First-principles data

Ti₂VSi₃ (space group Amm2, orthorhombic) ((010) in-plane biaxial strain of +0.5%) was studied in LDA (VWN), where its density of states within about 0.2 eV of the Fermi energy equals 0.665 states/eV per atom.
Au₇Co (space group Fm3̄m, cubic) (with the lattice vectors of Ir₇Co) was studied in HSE03, where its density of states within about 0.2 eV of the Fermi energy equals 0.265 states/eV per atom, its spin polarization ratio near the Fermi energy equals -6.76 % and its largest local magnetic moment (spin contribution) equals 2.013 μB.